Computed values

Sb2SeTe2 [P-1], 2D form, 1 layer by HSE06+D3 => ionization potential 5.3 eV
CrPS4 [C2/m], sheet, 2 layers by DFT-LDA => ionization potential 5.6 eV
HfZrSnSe6 [R3], sheet, 1 layer by HSE06+D3 => ionization potential 6.4 eV
LiCrGe2O6 [C2/c], (001) surface, 5.1 Å film by HISS => ionization potential 8.0 eV
TeAsCl [P3m1], 2D form, 1 layer by DFT-LDA (remark: doubtful) => ionization potential 5.5 eV
PtOF2, Cl-for-F substitution (Cl_F) (2-fold site) in a sheet, 1 in 16 by HSE (remark: doubtful) => ionization potential 9.7 eV
copper molybdate [Cmcm], (110)-oriented surface, 9.6 Å film by r2SCAN+rVV10 => ionization potential 5.4 eV
Li2SrAsH [Cmcm], (100)-oriented surface, 6.3 Å film by r²SCAN => ionization potential 4.0 eV
ordered W0.5Mo0.5S1.5Se0.5, 2D form by DFT-LDA (remark: doubtful) => ionization potential 5.7 eV
LuCoH3 [Cmcm], (100) surface, 7.1 Å film by HSE => ionization potential 3.5 eV
Cs4BeP2 [R-3m], (11-20)-oriented surface, 6.0 Å film by HLE17 => ionization potential 2.0 eV
Ag2GeS2Te [Imm2], (010)-oriented surface, 5.9 Å film by PBEsol+D3(BJ) => ionization potential 5.0 eV
Ca2ZrO4 [Pbam], (100) surface, 11.4 Å film by HISS => ionization potential 7.2 eV
HfTe2 [R-3m], sheet, 2 layers by HSE12 => ionization potential 5.0 eV
AcCuTeO6 [P312], (11-20)-oriented surface, 7.8 Å film by r²SCAN => ionization potential 6.4 eV
Ge2Bi2Se5 [Cm], (010)-oriented surface, 8.6 Å film by TM => ionization potential 4.6 eV